Computed values

Calculations on the gas-phase dissociation ZrCl(OH)3 → ZrCl(OH)2 + OH with PBE0-D3(BJ)//ωB97X-D3(BJ) (remark: not checked against measurements) yield a bond dissociation energy at 0 K of 5.24 eV.

Calculations on the gas-phase dissociation SiMe(OEt) → SiMe + OEt with B2GP-PLYP-D3(BJ)//ωB97X-D3(BJ) (remark: not checked against measurements; a structure keeps a stray imaginary mode) yield a bond dissociation energy at 0 K of 4.70 eV.

Calculations on the gas-phase dissociation NF2Cl → NF2 + Cl with CCSD(T)//ωB97X-D3(BJ) (remark: not checked against measurements) yield a bond dissociation energy at 0 K of 1.47 eV.

Calculations on the gas-phase dissociation GeH2(OMe2) → GeH2 + Me2O with ωB97M-V//ωB97X-D3(BJ) (remark: not checked against measurements) yield a bond dissociation energy at 0 K of 0.68 eV.

With ωB97M-V//ωB97X-D3(BJ), we obtain for the gas-phase dissociation InMe3(NMe3) → InMe2(NMe3) + CH3 (remark: not checked against measurements) a bond dissociation energy at 0 K of 2.90 eV.

Calculations on the gas-phase dissociation InH(NMe3) → InH + NMe3 with r²SCAN-D4//ωB97X-D3(BJ) (remark: not checked against measurements) yield a bond dissociation energy at 0 K of 0.57 eV.

Calculations on the gas-phase dissociation B(allyl)Me2 → BMe2 + allyl with B2GP-PLYP-D3(BJ)//ωB97X-D3(BJ) (remark: not checked against measurements) yield a bond dissociation energy at 0 K of 3.67 eV.

With ωB97M-V//ωB97X-D3(BJ), we obtain for the gas-phase dissociation Si(OH)(OEt)3 → Si(OEt)3 + OH (remark: not checked against measurements) a bond dissociation energy at 0 K of 5.95 eV.

With B2GP-PLYP-D3(BJ)//ωB97X-D3(BJ), we obtain for the reaction CoOBr(g) → CoBr(g) + O(g) (remark: not checked against measurements; spin-contaminated; an electronic state is unsure) a bond dissociation energy at 0 K of 4.84 eV.

With r²SCAN-D4//ωB97X-D3(BJ), we obtain for the gas-phase dissociation AlCl(OSiMe3) → Al(OSiMe3) + Cl (remark: not checked against measurements) a bond dissociation energy at 0 K of 3.30 eV.

Calculations on the gas-phase dissociation SbH2(SMe) → SbH2 + SMe with PBE0-D3(BJ)//ωB97X-D3(BJ) (remark: not checked against measurements) yield a bond dissociation energy at 0 K of 2.35 eV.

Calculations on the gas-phase dissociation PCl3 → PCl2 + Cl with PBE0-D3(BJ)//ωB97X-D3(BJ) (remark: not checked against measurements) yield a bond dissociation energy at 0 K of 3.24 eV.